Formula & Symmetry & Method & Result \\
\hline
PuRh₂Au & P4/mmm, tetragonal & r2SCAN & absorptive part ε_2 of the interband dielectric function averaged from 800 to 2500 nm 16 \\
Ag₃SCl & P2₁, monoclinic & r2SCAN & zz component of the S electric-field-gradient tensor in its principal axis system 3.40 ×10²¹ V/m²; S quadrupolar asymmetry parameter η_Q 0.54; size of the S NMR quadrupolar coupling C_Q 5.71 MHz; position of the highest-frequency peak in the sulfur NQR spectrum 2.99 MHz; zz component of the Cl electric-field-gradient tensor in its principal axis system 5.91 ×10²¹ V/m²; Cl quadrupolar asymmetry parameter η_Q 0.65 \\
MgIn₁₅Bi₄ & P4/mmm, tetragonal & r²SCAN+rVV10 & zz component of the Mg electric-field-gradient tensor in its principal axis system 0.24 ×10²¹ V/m²; Mg quadrupolar asymmetry parameter η_Q 0.00; size of the Mg NMR quadrupolar coupling C_Q 1.15 MHz; position of the highest-frequency peak in the magnesium NQR spectrum 0.345 MHz \\
Y₂Sb₂O & C2/m, monoclinic & r²SCAN+rVV10 & stiffness coefficient c11 78.5 GPa; stiffness coefficient c12 50.1 GPa; stiffness coefficient c13 29.2 GPa; stiffness coefficient c22 129 GPa; stiffness coefficient c23 49.1 GPa; stiffness coefficient c33 135 GPa \\
Sc₄SbAs₂Se & P2/m, monoclinic & r2SCAN & interband ε_2 at 0.5 eV 3.2; interband ε_2 at 0.75 eV 4.0; interband ε_2 at 1 eV 6.0; interband ε_2 at 1.25 eV 8.4; interband ε_2 at 1.5 eV 8.9; interband ε_2 at 2 eV 10 \\
Cu₂(SeO₃)₂·H₂O & P2₁/c, monoclinic & r2SCAN & electron band mass 8.30 m_e \\
ordered Na₀.₆Li₀.₄I₀.₆Br₀.₄ & I4/mmm, tetragonal & r²SCAN shifted to the HSE06 gap + spin-orbit coupling & n_⊥c (λ = 589 nm) 1.84; c-axis refractive index at 589 nm 1.83 \\
C₃₂H₂₀B₂F₂₀P₂ & P1̄, triclinic & r²SCAN+rVV10 & energy above the convex hull 445 meV/atom; atomization energy per atom 4.92 eV per atom; volumetric mass density 1.85 g/cm^3 \\
NaCe₄S₅ & I4/m, tetragonal & r2SCAN & ΔE_f -2.2 eV per atom \\
LaCu₂Si & R3̄m, rhombohedral & r2SCAN & bare Drude plasma energy 4.94 eV; minimum Drude plasma frequency over polarization directions 3.47 eV; lowest bulk plasmon energy 12.78 eV; −ε_1/ε_2 at 633 nm 0.03; solar absorptivity of the opaque material 42 %; visible light transmission (VLT) through a 10 nm film 31 % \\
Sc2ZrTiN4 & P2/m & r2SCAN & stiffness coefficient c46 6.3 GPa \\
Pr₅Mg₄₁ & I4/m, tetragonal & r2SCAN & N(E_F) 0.31 per eV per atom \\
K₂LiInP₂ & Cmce, orthorhombic & r2SCAN & size of the In NMR quadrupolar coupling C_Q 22.5 MHz; position of the highest-frequency peak in the indium NQR spectrum 3.46 MHz \\
Zr4Pt2N & Fd-3m & r2SCAN & R at λ = 450 nm 43 %; R at λ = 550 nm 44 %; R at λ = 633 nm 49 %; R at λ = 650 nm 48 % \\
CaNi3AlB & P6/mmm & r2SCAN & ε_1 at 633 nm -5.9; imaginary permittivity ε″ at 633 nm 17 \\
AcP₅ & P2₁/m, monoclinic & r2SCAN & zz component of the Ac electric-field-gradient tensor in its principal axis system 18.1 ×10²¹ V/m²; Ac quadrupolar asymmetry parameter η_Q 0.15 \\